## reaction RuO(dmpd)* → Ru(dmpd)* + O* on Ru(0001), dmpd: 2,4-dimethylpentadienyl
harmonic transition-state theory on rev-vdW-DF2 results
remark: this method missed its lab check on barriers; the barrier may be far too high, as the path may not begin at the reactant's lowest pose
log10 k_fwd (s⁻¹) at 200 °C: 8.6
log10 k_fwd (s⁻¹) at 300 °C: 9.3
log10 k_fwd (s⁻¹) at 400 °C: 9.8
log10 kb (s⁻¹ per site, unit coverages) at 300 °C: 7.5

## gaseous VO(OiPr), name: isopropoxooxovanadium
r2SCAN-D4//ωB97X-D3(BJ) results
remark: not checked against measurements
vertical ionization energy: 7.82 eV
adiabatic ionisation energy: 7.11 eV
electron affinity (vertical): 1.32 eV
adiabatic electron affinity: 1.52 eV
vertical detachment energy (VDE) of the anion: 1.48 eV

## splitting of surface-bound HBr into bromine and hydrogen adatoms on the (110) face of molybdenum precovered with 8.0 nitrogen atoms per square nanometer, 1.12 nm² surface supercell
r2SCAN+rVV10//rev-vdW-DF2 results
remark: the same calculation in rev-vdW-DF2 missed its lab check on clean surfaces' barriers; the layer rearranges into a higher form than its reference, and a lower one may exist; the barrier may be far too high, as the top wasn't joined to the reactant; any barrier to entering the layer is left out; no saddle, as the path falls straight to the products
E_max of the proposed path vs. gas-phase reactant: 0.11 eV

## a-InZnO (In:Zn = 1:3), Zn atom (bonded to 4 O at 1.96 to 2.10 Å) (the lower in coupling of 2 such), pristine structure from quench run 4
LAK on r2SCAN geometries results
remark: such values missed their lab check; a learned potential made the glass
QCC C_Q for Zn-67: 16.5 MHz